| Crystal | Symmetry | System | Method | Absorption edge at α = 10 μm⁻¹ [eV] | R(589 nm) [%] | n at 589 nm | Optical extinction coefficient at a wavelength of 589 nm | n at 193 nm | Optical extinction coefficient at a wavelength of 193 nm |
|---|---|---|---|---|---|---|---|---|---|
| Mg2HgZnS4 | Cm | +3% biaxial strain in the (010) plane | WC | 2.491 | 21.57 | 2.682 | 0.347 | 2.246 | 1.440 |
| ordered Cd0.25Zn0.75O | #166 | -2% isotropic strain within the (0001) plane | r2SCAN meta-GGA | 3.015 | 17.34 | 2.426 | 0.045 | 2.114 | 0.831 |
| CdZnTe2 | P-4m2 | - | DFT (PBEsol) | 2.184 | 32.87 | 3.643 | 0.390 | 1.173 | 2.296 |
| PbCd3S4 | Pm | - | mBJ | 3.216 | 16.25 | 2.351 | 0.000 | 1.844 | 1.638 |
| Br4Cl2Pb3 | #164 | in the Sn3Cl2Br4 lattice | rev-vdW-DF2 | 3.521 | 18.97 | 2.543 | 0.000 | 1.005 | 2.093 |
| F6Rb3Sc | #225 | - | DFT (PBEsol) | 7.429 | 4.013 | 1.501 | 0.000 | 1.739 | 0.034 |
| ordered Cd0.75Zn0.25S0.75Se0.25 | #38 | - | r2SCAN meta-GGA | 3.169 | 19.21 | 2.546 | 0.175 | 2.214 | 1.885 |
| BeMnS2 | #122 | under 1.5 GPa | DFT (PBEsol) | 1.837 | 35.82 | 3.545 | 1.199 | 2.243 | 1.115 |